Simulation summary

1. Rh4ZnAl3 (Pmmm, orthorhombic): DFT (r2SCAN) 450 nm reflectance 49 %, 550 nm reflectance 50 %, 633 nm reflectance 51 %, 650 nm reflectance 51 %